First-principles data

According to DFT (PBEsol), a (100) surface slab of LaAg4Al2 (thickness ≈ 10 Å, indices referred to the ordered cell, Li substituted for the outermost Ag) has an average distance from each atom to its closest neighbor of 2.740 Å, a thickness between the outermost atoms of 10.03 Å and a substituent–host nearest-neighbor distance in the film of 2.736 Å.

According to DFT (r2SCAN), the (110) surface plane of tetragonal WPtNi (I4mm) (9.6 Å thick) has an average distance from each atom to its closest neighbor of 2.549 Å, a vertical distance between the film's topmost and bottommost nuclei of 7.728 Å and a separation of the closest pair of atoms of 2.486 Å.

At the DFT (PBEsol) level, the (11-20) surface plane of trigonal Fe2CoNi3 (P-3m1) (3.7 Å thick) shows an average distance from each atom to its closest neighbor of 2.336 Å, a vertical distance between the film's topmost and bottommost nuclei of 2.352 Å and a separation of the closest pair of atoms of 2.210 Å.

According to DFT (r2SCAN), the (001) surface plane of monoclinic Ba4PtP (C2/c) (6.3 Å thick) has an average distance from each atom to its closest neighbor of 3.073 Å, a vertical distance between the film's topmost and bottommost nuclei of 3.344 Å and a separation of the closest pair of atoms of 3.050 Å.

At the hybrid DFT (HSE06) level, the (010) surface of In2Al2PSb3 (Cm) (10.9 Å film) shows an average distance from each atom to its closest neighbor of 2.555 Å, a vertical distance between the film's topmost and bottommost nuclei of 9.618 Å and a separation of the closest pair of atoms of 2.319 Å.

According to HSE06+D3, a two-dimensional structure of monoclinic HgTeSe2 (C2/m) (thickness of 5 layers) has an average distance from each atom to its closest neighbor of 2.575 Å, a thickness between the outermost atoms of 17.97 Å and an average interlayer distance d of 3.846 Å.

According to DFT (r2SCAN), the (001) surface plane of monoclinic Bi3Te2Se2 (C2/m) (14.8 Å thick) has an average distance from each atom to its closest neighbor of 2.910 Å, a vertical distance between the film's topmost and bottommost nuclei of 13.51 Å and a separation of the closest pair of atoms of 2.816 Å.

According to DFT (r2SCAN), the (0001) surface plane of trigonal Pt2AuAg3 (P-3m1) (21.2 Å thick) has an average distance from each atom to its closest neighbor of 2.818 Å, a vertical distance between the film's topmost and bottommost nuclei of 19.08 Å and a separation of the closest pair of atoms of 2.807 Å.